| compound | system | functional | remark | result |
|---|---|---|---|---|
| amorphous ternary oxide containing indium and zinc in a mole ratio of 2 to 1 | In atom (bonded to 5 O; 3.16 Å from the defect) at an O vacancy (charge 0; the missing O was bonded to 3 In; nearest metals In at 1.7 Å, In at 2.3 Å, In at 2.5 Å, In at 3.0 Å and In at 3.2 Å) | LAK on r²SCAN geometries | such values missed their lab check, which had only other elements; a learned potential made the glass; the structure isn't a minimum in HSE06 | ¹¹⁵In NMR quadrupolar coupling parameter C_Q 329 MHz |
| a-In–Ga–Zn–O with cation ratio In:Ga:Zn = 3:1:1 | In atom (bonded to 6 O; to 5 O without the defect; 3.83 Å from the defect) at interstitial H (charge -1; as H on metal; nearest metals Zn at 1.6 Å, In at 1.9 Å, In at 3.0 Å, In at 3.4 Å and In at 3.5 Å) | r²SCAN | not checked against measurements; a learned potential made the glass; usually not the lowest form at this charge; without the cell's charged background, about 0.2 eV higher per unit of positive charge; with the core hole its sign may differ | In 1s BE shift (initial state only) vs. mean In BE of the defect-free film 0.20 eV; initial-state In 1s core-level shift (CLS) from the same atom's binding energy in the pristine structure -0.18 eV |